rhombohedral In₃Ga₄P₆As in R3m | GFN1-xTB (tight binding) | atomic volume: 23.9 Å3/atom
orthorhombic Cs₂Ni₂CoS₄ in Fmmm | r²SCAN+rVV10 | magnetic moment per atom: 0.11 μB/atom